Compound  Symmetry  Method  C11 [GPa]  C12 [GPa]  C13 [GPa]  C33 [GPa]  C44 [GPa]  C66 [GPa]
tetragonal SrRh₂Sn₂  P4/nmm, No. 129  r2SCAN  137  72.7  86.6  132  33.3  35.4